crystal & symmetry & case & functional & remark & result \\
\hline
initially clean rutile SnO$_{2}$(110) with 0.8 adsorbed HCl molecules per nm² & - & 1.29 nm² cell & rev-vdW-DF2//r2SCAN+rVV10 & sensitive to the slab's thickness & ΔV$_{vac}$ relative to the unmodified surface, referenced to the bulk-like potential in the slab interior 0.00 eV \\
single Sb atom on free-standing monolayer 1H-WSe$_{2}$ with a single W vacancy & - & - & rev-vdW-DF2 on r2SCAN+rVV10 geometries & not checked against measurements; assumes that the spin changes freely; leaving the opening costs more & through-sheet diffusion barrier from the deepest site 2.43 eV \\
freestanding HfO$_{2}$ membrane with (101) faces and 6 cation layers, derived from the tetragonal P42/nmc polymorph & - & indexed on a 3.6 × 3.6 × 5.2 Å cell, bare, doped with 1 N for O and 1 F for O per 45 Å² cell, dopants in the middle layers & r2SCAN+rVV10 & not checked against measurements; the doped film is only metastable; the k-mesh can miss a band edge & surface ionization potential on the side where the vacuum level lies higher 7.13 eV; depth of the valence band maximum below the lower of the two surface vacuum levels 7.03 eV; EA (higher-vacuum-level surface) 2.44 eV; electron affinity χ at the face with the lower vacuum level 2.34 eV; theoretical band gap (counting any surface states) 4.69 eV \\
iPrOH adsorbed on bare C54-TiSi2(001) & - & coverage 0.64 per nm², intact & r2SCAN+rVV10 & not checked against measurements; the thin slab distorts; the surface is metastable, as it has a lower form & E$_{ad}$ (negative values indicate attraction to the surface) -1.31 eV \\
gaseous [InBr3]2 & - & name: indium tribromide dimer & binary-encounter-Bethe (BEB) theory on Hartree-Fock orbitals with an ωB97M-V threshold & not checked against measurements & σ$_{max}$ (total electron-impact ionization) 28.7 Å²; incident electron energy at maximum ionization cross section 66 eV \\
zinc-blende Ge$_{0.5}$Si$_{0.5}$ & - & lithium atom occupying a silicon lattice site, with the pure elements as reservoirs & HSE06 & not checked against measurements & formation energy E$_{f}$ of the defect with charge -3 for a Fermi level at the top of the valence band 4.59 eV \\
4H-silicon carbide & P6$_{3}$mc & carbon divacancy, 4H polytype, charge -1, spin 1/2, on the quasi-cubic site of C and the quasi-cubic site of C, about C1 symmetry, nucleus: C with 4 Si at 1.87 to 1.89 Å, 4.83 Å from the atom with the most spin & DD-PBE0 on HSE06 geometries & - & ¹³C isotropic hyperfine parameter a$_{iso}$ 24.5 MHz; ¹³C anisotropic hyperfine parameter b (A∥ = a + 2b) 3.66 MHz; net unpaired spin inside the atomic Voronoi polyhedron 0.041 electrons \\
cubic indium(III) oxide & - & cadmium atom occupying an indium lattice site, in its lowest form at each charge & r²SCAN & not checked against measurements & E(0/−1) - E$_{VBM}$ 0.57 eV; ∂(ε(0/-1) − E$_{VBM}$)/∂P 8 meV/GPa; pressure coefficient of E$_{C}$ − ε(0/-1) 26 meV/GPa \\
amorphous Al$_{2}$O$_{3}$ with 7.2×10¹⁴ OH/cm² & - & tricarbonyl(cycloheptatriene)molybdenum adsorbed on a full inhibitor layer of bis(dimethylamino)dimethylsilane (bound by SiMe2(NMe2)2 + H* → SiC4H12N* + C2H7N; 1.8 per nm²), 1.11 nm² cell & transition-state theory on HSE06-D3(BJ)//r2SCAN+rVV10 & not checked against measurements; one patch of a glass that a learned potential made; the slab has a lower form; with estimated vibrations & k$_{B}$ T² d ln k$_{des}$/dT for molecular desorption at 250 °C 0.60 eV; 150 °C rate constant for desorption as the intact molecule, as log10(k/s⁻¹) 10.7; 250 °C rate constant for desorption as the intact molecule, as log10(k/s⁻¹) 12.1; 350 °C rate constant for desorption as the intact molecule, as log10(k/s⁻¹) 13.1 \\
hydroxylated ($\bar{1}$11) surface of monoclinic ZrO$_{2}$ with 4.5 bridging OH groups per nm² & - & O atom (in C5H9O2; bonded to C, and to Zr of the surface; accepting an H bond from O; one of 2 alike) of reacted tBuCOOH (split into C5H9O2 (on Zr) and H (on O)), coverage 0.75 per nm² & PBEsol ΔSCF on r2SCAN+rVV10 geometries & not checked against measurements; other products may be lower & core-level O 1s binding-energy shift (relative to O bonded to C in gaseous tBuCOOH) -1.36 eV \\
wz-Ga$_{0.75}$Sc$_{0.25}$N with a cation-site Gd concentration of 8.33% & - & stress-free, one quasi-random Ga32Sc12Gd4N48 cell, single domain & r2SCAN+rVV10 & not checked against measurements & stiffness tensor element c$_{11}$ 267 GPa; stiffness tensor element c$_{12}$ 142 GPa; stiffness tensor element c$_{13}$ 119 GPa; stiffness tensor element c$_{33}$ 228 GPa; stiffness tensor element c$_{44}$ 73 GPa \\
1 ML H(fcc)/Ru(0001) & - & C atom (in C6H19N2Si, which has no bond to the surface; bonded to 3 H and Si; C-Si 1.84 Å) of reacted SiMe2(NMe2)2 (turned into C6H19N2Si (with H from the slab, with no bond to the surface)), coverage 0.99 per nm² & r2SCAN ΔSCF on r2SCAN+rVV10 geometries & its lab check passed, but had no case like this; other products may be lower; the hole is probably overscreened in this small cell; a charge-transfer final state, so the main line may lie higher & C 1s binding energy (referenced to the Fermi level, calibrated to one measured line) 285.66 eV \\
an isolated pair of neutral Co and Sn atoms & - & lowest electronic state found, relative to the separate atoms & scalar-relativistic MP2 & not checked against measurements; far from CCSD(T), as second order isn't enough & interatomic potential energy U(r) at r = 1.3 Å 35.78 eV; interatomic potential energy U(r) at r = 1.4 Å 20.65 eV; interatomic potential energy U(r) at r = 1.5 Å 11.86 eV; interatomic potential energy U(r) at r = 1.6 Å 5.757 eV \\
the reaction IrF5* → IrF4* + F* on Ir(111) & - & - & rev-vdW-DF2 & further bonds break past the saddle & d$_{TS}$(Ir-F), breaking bond 2.54 angstrom; rigid-slab imaginary frequency at the first-order saddle point, given as a positive number 149 cm⁻¹; net Bader charge of the adsorbate at the transition state -1.28 e; zero-point vibrational energy correction to the forward reaction barrier -0.03 eV \\
gas-phase dissociative ionization e⁻ + AlH2(tBu) → AlH(tBu)⁺ + H + 2 e⁻ & - & - & B2GP-PLYP-D3(BJ)//ωB97X-D3(BJ) & not checked against measurements & thermochemical onset at 0 K 9.82 eV \\
gas-phase dissociation Sb(vinyl)Cl2 → Sb(vinyl)Cl + Cl & - & - & CCSD(T)//ωB97X-D3(BJ) & not checked against measurements & D_0 3.34 eV \\
the gas-phase dissociation WO2(OH)2⁺ → WO(OH)2⁺ + O & - & - & ωB97M-V//ωB97X-D3(BJ) & not checked against measurements & energy of dissociation at 0 K 4.10 eV \\
a-InGaZnO$_{4}$ at a low density of 5.53 g/cm³ & - & O atom (bonded to 1 In and 3 Zn at 1.93 to 2.31 Å), defect-free, quenched sample 5 & r²SCAN & such values missed their lab check; a learned potential made the glass & ¹⁷O NMR quadrupolar coupling parameter C_Q 2.67 MHz; EFG asymmetry parameter η 0.34 \\
reaction [Sn(OH)$_{4}$(H$_{2}$O)$_{2}$] + C$_{2}$H$_{8}$O$_{7}$P$_{2}$ ⇌ [Sn(C$_{2}$H$_{6}$O$_{7}$P$_{2}$)(OH)$_{2}$(H$_{2}$O)$_{2}$] + 2 H$_{2}$O in aqueous solution & - & ligand, in any protonation state: 1-hydroxyethane-1,1-diphosphonate & PBE0-D3(BJ)/SMD//B3LYP-D4 with no outer waters & not checked against measurements, and ωB97M-V/SMD's mean absolute error on binding constants is 8.1 log units & log10(K$_{eq}$) at T = 25 °C 15.9 \\
interstitial H in non-crystalline In-Ga oxide of metal ratio In:Ga = 1:5 & - & charge -1, as a hydroxyl whose O is bonded to Ga at 1.96 Å, Ga at 2.20 Å, In at 2.34 Å, with the next O 2.09 Å from H & r²SCAN & a learned potential made the glass; this method's wavenumbers just missed their lab check & harmonic O-H stretching frequency 3659 cm⁻¹; d(O–H) 0.970 angstrom; Bader charge of H 0.59 e \\
gas-phase dissociation MoCl3(PMe3)⁺ → MoCl2(PMe3)⁺ + Cl & - & - & ωB97M-V//ωB97X-D3(BJ) & not checked against measurements & energy of dissociation at 0 K 3.84 eV \\
gas-phase reaction [Mo(OiPr)4]2 → 2 Mo(OiPr)4 & - & - & ωB97M-V//PBE0-D3(BJ) & not checked against measurements; a ground state's spin is unsure & Δ$_{diss}$H(298 K) 204.6 kJ mol⁻¹; Δ$_{r}$G (298 K, 1 bar) 123 kJ mol⁻¹; Δ$_{r}$G (500 K, 1 bar) 70 kJ mol⁻¹; Δ$_{r}$G (700 K, 1 bar) 18 kJ mol⁻¹ \\
dissociation of adsorbed Al(C$_{2}$H$_{5}$)$_{3}$ into adsorbed Al(C$_{2}$H$_{5}$)$_{2}$ and C$_{2}$H$_{5}$ on the Al-terminated RuAl(100) surface precovered with 14.9 aluminum atoms per nm² & - & 1.07 nm² cell & harmonic transition-state theory on RPBE//rev-vdW-DF2 & an adsorbed state may be short-lived; the layer is metastable; no saddle, as the path falls straight to the products; may be too fast, as any rise to the separated fragments isn't counted & log10 of the forward rate constant in s⁻¹ at 200 °C 12.5; log10 of the forward rate constant in s⁻¹ at 300 °C 12.5; log10 of the forward rate constant in s⁻¹ at 400 °C 12.4 \\
OH/H-terminated Si(100)-(2×1) (one of each per dimer, all OH on the same side of the dimer row) & - & N atom (in C9H24HfN3; bonded to 2 C and Hf; one of 3 alike) of the adsorbed product of the step O-H* + Hf(NEtMe)4 → O-Hf(NEtMe)3* + HNEtMe, coverage 0.85 per nm² & r2SCAN+rVV10 & the product may have lower forms & length of the shortest nitrogen–carbon bond 1.45 angstrom; d$_{max}$(N–C) 1.46 angstrom; nitrogen–hafnium bond length 2.02 angstrom; perpendicular height above the outermost heavy atom of the adsorbate-free substrate 2.6 angstrom \\